Q: What does AM05 give for a neutral Sn monovacancy (V$_{Sn}$) in ordered Si$_{0.5}$Ge$_{0.25}$Sn$_{0.25}$ in P$\bar{4}$m2, No. 115 (32-atom simulation cell)?
A: The calculated HOMO-LUMO energy gap ΔE$_{HL}$ is 0.000 eV.

Task: estimate the GFN1-xTB (tight binding) result for GeC$_3$ in P$\bar{4}$m2, No. 115.
Answer: cell volume per atom 8.6 Å³/atom

Q: What does r2SCAN meta-GGA give for a neutral C interstitial in NiAl in R-3m (32-atom cell, Ni-rich)?
A: The ΔE$_f$ is 1.60 eV.

Q: What does DFT (PBE) give for the (001) face of CoAl$_2$ in P2/m, No. 10 (19.0 Å thick)?
A: The N(E) within ~0.2 eV of E$_F$ is 0.587 states/eV per atom.

Q: What does DFT (PBEsol) give for the (11-20) surface of In3Al2P5 in R3m (4.1 Å film) (remark: doubtful: it includes the strain energy of another functional's geometry)?
A: The surface energy per unit area is 0.62 J m-2.

Q: What does AM05 give for Zr2WMoAl12 in Pmmm (remark: doubtful: it includes the strain energy of another functional's geometry)?
A: The E$_f$ is -0.34 eV atom⁻¹.

Task: estimate the DFT-LDA result for the (010) surface of TaMo in Cmmm (7.0 Å film).
Answer: N(E) within ~0.2 eV of E$_F$ 1.035 states/eV per atom

Task: estimate the DFT-LDA result for the (11-20) surface of HfZr2S6 in P-3m1 (7.0 Å film).
Answer: calculated E$_g$ (direct) 1.099 eV

Task: estimate the DFT-LDA result for a neutral Ga monovacancy (V$_{Ga}$) in ordered Ga$_{0.5}$Al$_{0.5}$P in P$\bar{4}$m2, No. 115 (32-atom simulation cell).
Answer: average outward relaxation of the first-neighbor shell around the defect -0.167 Å and maximum host-atom displacement 0.197 Å

Task: estimate the MACE-MPA-0 (machine-learned potential) result for a neutral O monovacancy (V$_{O}$) (site 5 of 10) in In$_4$AsPO$_{10}$ in P1, No. 1 (32-site supercell, all Δμ = 0 relative to the elemental phases).
Answer: ΔE$_f$ 2.58 eV

Task: estimate the DFT (PBEsol) result for GaIn$_3$Sb$_2$As$_2$ in Pmm2, No. 25.
Answer: excess enthalpy over a mechanical mixture of Pmm2 GaIn$_3$As$_4$ and Pmm2 GaIn$_3$Sb$_4$ 21.48 meV/atom

Task: estimate the DFT (PBEsol) result for the neutral hydrogen interstitial (H_i) in ordered In0.25Ga0.25Al0.5Sb in Pmm2 (supercell of 32 atoms).
Answer: maximum host-atom displacement 0.625 Å